GaAl(BO3)2 [R-3] (at 300 K) was studied in r²SCAN, where its phonon thermal conductivity equals 21 W/(m K), its κ_lat without phonon-isotope scattering equals 21 W/(m K), its κ_lat (grain size 100 nm) equals 13 W/(m K), its phononic thermal diffusivity equals 7.2 mm²/s, its isochoric volumetric heat capacity equals 2.92 MJ/(m³ K) and its heat-capacity-weighted phonon–phonon linewidth in per cent of frequency equals 0.81. Within r²SCAN, MgZr2O5 [Cmcm, no. 63] (absolute temperature 300 K) is found to have a lattice thermal conductivity (κl) along [100] of 10 W/(m K), a phonon thermal conductivity along b of 8.1 W/(m K) and a lattice thermal conductivity κl in the c direction of 10 W/(m K). aluminium chloride [C2/m, no. 12] (absolute temperature 600 K) was studied in r²SCAN+rVV10, where its phonon thermal conductivity equals 3.4 W/(m K), its κ_lat without phonon-isotope scattering equals 3.4 W/(m K), its κ_lat (grain size 100 nm) equals 2.8 W/(m K), its phononic thermal diffusivity equals 1.8 mm²/s, its isochoric volumetric heat capacity equals 1.82 MJ/(m³ K) and its heat-capacity-weighted phonon–phonon linewidth in per cent of frequency equals 4.2. Ba4Mn3O10 [Cmce, no. 64] (absolute temperature 300 K) was studied in r²SCAN+U, where its phonon thermal conductivity equals 3.0 W/(m K), its κ_lat without phonon-isotope scattering equals 3.0 W/(m K), its κ_lat (grain size 100 nm) equals 2.3 W/(m K), its phononic thermal diffusivity equals 1.3 mm²/s, its isochoric volumetric heat capacity equals 2.36 MJ/(m³ K) and its heat-capacity-weighted phonon–phonon linewidth in per cent of frequency equals 1.9. Within r²SCAN+U, Mg3NiO4 [Pm-3m, no. 221] (absolute temperature 600 K) is found to have a phonon thermal conductivity of 17 W/(m K), a κ_lat without phonon-isotope scattering of 17 W/(m K), a κ_lat (grain size 100 nm) of 9.4 W/(m K), a phononic thermal diffusivity of 4.1 mm²/s, an isochoric volumetric heat capacity of 4.15 MJ/(m³ K) and a heat-capacity-weighted phonon–phonon linewidth in per cent of frequency of 2.3. Within r²SCAN+rVV10, cadmium selenide [P63/m, no. 176] (absolute temperature 300 K) is found to have a phonon thermal conductivity of 0.90 W/(m K), a κ_lat without phonon-isotope scattering of 0.91 W/(m K), a κ_lat (grain size 100 nm) of 0.71 W/(m K), a phononic thermal diffusivity of 0.79 mm²/s, an isochoric volumetric heat capacity of 1.15 MJ/(m³ K) and a heat-capacity-weighted phonon–phonon linewidth in per cent of frequency of 4.0. When CdSe (wurtzite, P63mc) is measured, the thermal conductivity is 0.09 W/(cm K) (300 K). Within r²SCAN+rVV10, CuGa5Te8 [P-42m, no. 111] (absolute temperature 300 K) is found to have a phonon thermal conductivity of 4.7 W/(m K), a κ_lat without phonon-isotope scattering of 4.8 W/(m K), a κ_lat (grain size 100 nm) of 2.7 W/(m K), a phononic thermal diffusivity of 3.5 mm²/s, an isochoric volumetric heat capacity of 1.34 MJ/(m³ K) and a heat-capacity-weighted phonon–phonon linewidth in per cent of frequency of 1.2. BaInIO6 [P312, no. 149] (absolute temperature 300 K) was studied in r²SCAN, where its lattice thermal conductivity (κl) along [100] equals 4.7 W/(m K), its phonon thermal conductivity along b equals 4.7 W/(m K) and its lattice thermal conductivity κl in the c direction equals 3.2 W/(m K). Within r²SCAN+rVV10, K2Cd2OSe2 [C2/m, no. 12] (absolute temperature 300 K) is found to have a lattice thermal conductivity (κl) along [100] of 1.3 W/(m K), a phonon thermal conductivity along b of 1.4 W/(m K) and a lattice thermal conductivity κl in the c direction of 0.96 W/(m K). Within r²SCAN, Ga7AlAs8 [F-43m, no. 216] (absolute temperature 600 K) is found to have a phonon thermal conductivity of 15 W/(m K), a κ_lat without phonon-isotope scattering of 15 W/(m K), a κ_lat (grain size 100 nm) of 7.2 W/(m K), a phononic thermal diffusivity of 8.4 mm²/s, an isochoric volumetric heat capacity of 1.78 MJ/(m³ K) and a heat-capacity-weighted phonon–phonon linewidth in per cent of frequency of 1.0. YBiO3 [C2/c] (at 600 K) was studied in r²SCAN, where its lattice thermal conductivity (κl) along [100] equals 1.4 W/(m K), its phonon thermal conductivity along b equals 1.2 W/(m K) and its lattice thermal conductivity κl in the c direction equals 1.3 W/(m K). Within r²SCAN+rVV10, MgCd4Te5 [I-4m2, no. 119] (absolute temperature 300 K) is found to have a lattice thermal conductivity (κl) along [100] of 3.7 W/(m K), a phonon thermal conductivity along b of 3.7 W/(m K) and a lattice thermal conductivity κl in the c direction of 3.0 W/(m K).